DFT results

formula	space group	system	functional	remark	defect formation energy [eV]
barium lanthanum titanium oxide (Ba3LaTi4O12)	P4/mmm	neutral V_Ba (site 1 of 3), relative to the pure elements, supercell of 40 atoms	r²SCAN	doubtful: it includes the strain energy of another functional's geometry	3.89
AlB5P4As2	P3m1	neutral V_B (site 3 of 5), relative to the pure elements, supercell of 36 atoms	r²SCAN	-	3.47
vanadium molybdenum silicide (V2MoSi)	P42/mmc	neutral v_Mo, relative to the pure elements, supercell of 32 atoms	HSE	doubtful: it includes the strain energy of another functional's geometry	3.02
Hg3ZnSe2Te2	Pm	neutral V_Hg (site 1 of 3), relative to the pure elements, supercell of 32 atoms	vdW-DF3-opt2	-	0.73
Ga8TeSe6S	P3m1	neutral V_Se (site 3 of 6), relative to the pure elements, supercell of 48 atoms	HSE06+D3(BJ)	doubtful: it includes the strain energy of another functional's geometry	3.53
intermetallic CrAu2	I4/mmm	neutral Au_Cr, 24-atom cell, Au-rich growth conditions	PET-OMat-S (machine-learned potential)	-	0.07
PdGeTe	P213	neutral Ge_Pd, relative to the pure elements, supercell of 24 atoms	GGA-PBEsol	-	1.34
PbN2S2	P212121	neutral V_N (1-fold site), relative to the pure elements, supercell of 40 atoms	r2SCAN+rVV10	-	0.19
intermetallic Nb14WRh	Cmmm	neutral W_Nb (site 4 of 6), relative to the pure elements, supercell of 32 atoms	r²SCAN	-	0.26
Ti3TaGe2Si6	C222	neutral Ta_Ti (next to 4 Ge and 6 Si), relative to the pure elements, supercell of 48 atoms	BEEF-vdW	doubtful: it includes the strain energy of another functional's geometry	0.41
Ga6P2As3Sb	Pmm2	neutral V_As (site 2 of 2), relative to the pure elements, supercell of 24 atoms	r²SCAN	-	3.38
HfZr3	Pmm2	neutral Zr vacancy (site 3 of 3), 32-atom cell, Hf-rich	HSE	doubtful: it includes the strain energy of another functional's geometry	2.70